DFT results

LaZrAs (space group I4/mmm) by r2SCAN meta-GGA => formation energy -1.1 eV per atom